Compound  Symmetry  System  Functional  Remark  Result
a-InGaO (In:Ga = 1:5)  -  O atom (bonded to 1 In and 2 Ga; 2.95 Å from the defect) at an O vacancy holding one H (charge -1; as H on metal; the missing O was bonded to 3 Ga; nearest metals Ga at 1.8 Å, Ga at 1.8 Å, Ga at 2.0 Å, Ga at 3.3 Å and Ga at 3.6 Å)  HSE06 on r²SCAN geometries  such values missed their lab check; a learned potential made the glass; metals trap two of the electrons, and in HSE06 such forms are almost never as stable as charge +1  quadrupole coupling C_Q of ¹⁷O 6.20 MHz
gas-phase ion-pair formation e⁻ + IrCp(OH2) → IrCp⁻ + H2O⁺ + e⁻  -  -  CCSD(T)//ωB97X-D3(BJ)  not checked against measurements; a ground state's spin is unsure  thermochemical threshold energy at 0 K 12.20 eV
AlCpCl2 adsorbed on Al-terminated NiAl(100)  -  -  detailed balance with unit sticking on r²SCAN+rVV10//rev-vdW-DF2  the same calculation in rev-vdW-DF2 missed its lab check on binding energies; an adsorbate's ring lies on the surface, and has nearly left its metal; some starts fell apart, so it may be short-lived  log10 of the desorption rate constant in s⁻¹ (200 °C) -15.4; log10 of the desorption rate constant in s⁻¹ (300 °C) -9.4; log10 of the desorption rate constant in s⁻¹ (400 °C) -5.2
a-GaZnO (Ga:Zn = 1:5)  -  O atom (bonded to 4 Zn at 1.93 to 2.09 Å), defect-free, quenched sample 7  HSE06 on r²SCAN geometries  such values missed their lab check; a learned potential made the glass  quadrupole coupling C_Q of ¹⁷O 2.51 MHz
the second transition state in the aqueous cleavage of the Si-N bond of Si(NH2)2(OH)-NHSiH3 (a cluster model of silicon nitride) by F⁻  -  4 further explicit waters, etchant at 1 mol/L, associative path; at this point: H transfer  B3LYP-D4/C-PCM  -  Si-N distance (bond to the leaving group) 1.937 Å; magnitude of the imaginary frequency 871 cm-1
bare rutile TiO2(110)  -  reaction Ti* + 2 GaCl3(g) → [2 Ga in Ti's place, with 2 Cl adsorbed]* + TiCl4(g) at a top Ti atom (originally bonded to 5 O), 1.15 nm² cell  RPBE//r²SCAN+rVV10  not checked against measurements; sensitive to the slab's thickness; the new atom lies far from the old one's site  reaction energy of the conversion -0.04 eV
magnesia  Fm-3m  substitutional hafnium on the magnesium site (Hf_Mg), charge +2  PBEsol (partly with r²SCAN force constants) + T-matrix  not checked against measurements; the defect's scattering is probably a little low; a charged defect's resonance can depend on the cell's size  lowest resonant phonon-scattering frequency (sharp or broad, from the scattering phase shifts) 3.9 THz
hydroxylated monoclinic ZrO2(001) (bridging OH density 7.5 nm⁻²)  -  band of the O-H stretch of hydrogen-bonded OH bonded to two Zr (the higher in wavenumber of 2 such; one mode per cell) at the reacting site after the step O-H* + MoO2Cl2 → O-MoO2Cl* + HCl, 1.1 nm² cell  rev-vdW-DF2  the product may have lower forms  mean length of the stretching bonds 0.994 Å
amorphous InGaZnO_x (In/Ga/Zn molar ratio 1/3/6)  -  O atom (bonded to 2 Ga and 1 Zn; 3.03 Å from the defect) at an O vacancy (charge 0; the missing O was bonded to 2 Ga and 2 Zn; nearest metals Ga at 1.5 Å, Zn at 1.6 Å, Zn at 2.3 Å, Ga at 2.7 Å and Ga at 3.5 Å)  r2SCAN meta-GGA  not checked against measurements; a learned potential made the glass; with the core hole its sign may differ  initial-state O 1s binding-energy shift (relative to its element's mean in the defect-free film) 0.08 eV; initial-state O 1s binding-energy shift (relative to the same atom without the defect) -0.35 eV
bare beta-Mo2N(001)  -  etch step *NH2 + *NH → *N + NH3(g) (NH3 forming from NH2 and a neighbouring NH; once the site has reacted with 3 HBr), 1.44 nm² cell  RPBE//r²SCAN+rVV10  not checked against measurements; its electronic state is in doubt; other bonds change too; r2SCAN+rVV10's magnetism here may be an artefact; the initial surface may have a lower form; the surface is metastable, as it has a lower form  activation barrier 1.75 eV; reverse barrier (from the adsorbed products) 1.55 eV
silicon carbide  P6_3mc  substitutional Ta on the Si site at the C core of the basal 90° Shockley partial dislocation, 4H polytype, Burgers vector 1/3⟨1-100⟩, line along ⟨11-20⟩, glide plane (0001), core structure: glide set, with the double-period reconstruction, one defect per 12.3 Å of line  r2SCAN meta-GGA  an electronic state is unsure  distance from Ta to its nearest atom (at the core, charge -1) 1.88 Å; Löwdin charge of Ta (at the core, charge -1) 1.14 e; distance of its best site from the core's centre (charge -1) 0.6 Å; excess Voronoi volume of its best site in the clean core (charge -1) 5.9 %
amorphous silicon oxycarbide with 9% C and no H (modelled as Si42C10O64)  -  reaction Si-O + CH3OH → Si-OCH3 + H-O of one molecule with one Si-O bond, at one 1.67 Å bond picked for a low transition state, with the attacked Si bonded to 4 O, and the leaving O to 2 Si at an angle of 133° to the bond  r²SCAN on r²SCAN+rVV10 geometries  not checked against measurements; the glass is a bond-switching model; other bonds change too  energy of the molecule beside the bond before it reacts (relative to the free gas and the empty glass) -0.66 eV
zircon-type hafnium orthosilicate  -  vacancy-hydrogen pair (V_Hf–H_i), charge -1  r2SCAN meta-GGA  -  Bader charge of Si (one atom 2.8 Å from the defect's centre) 3.19 e; Bader charge of O (one atom 2.8 Å from the defect's centre) -1.43 e; Bader charge of O (one atom 2.9 Å from the defect's centre) -0.85 e; Bader charge of Si (one atom 3.0 Å from the defect's centre) 3.19 e; Bader charge of Hf (one atom 3.3 Å from the defect's centre) 2.73 e; Bader charge of Si (one atom 3.3 Å from the defect's centre) 3.18 e
ScF3(100) at its fivefold site  -  reaction Sc(OiPr)3* → Sc vacancy + Sc(OiPr)3(g) at a top Sc atom (originally bonded to 5 F), 1.62 nm² cell  RPBE//r²SCAN+rVV10  not checked against measurements; a state may be metastable; includes a rearrangement of the surface; the vacancy's form may be peculiar to r2SCAN+rVV10  desorption energy of the etch product 2.53 eV
amorphous Hf2Si2O5N2 with one added Co atom  -  mean over cells' lowest sites  r²SCAN+rVV10 on r²SCAN geometries  not checked against measurements; a learned potential made the glass; charge or spin leaves the guest in some cells  transition level above valence band (+3/+2) 0.06 eV
single-layer NbOI2 sheet with the NbOI2-type lattice  -  at -1% biaxial strain, relaxed from a polar start  r²SCAN+rVV10  not checked against measurements  2D stress along the metal-oxygen chain axis (positive if tensile) -1.12 N/m; 2D stress along the halogen-bridged axis (positive if tensile) -0.81 N/m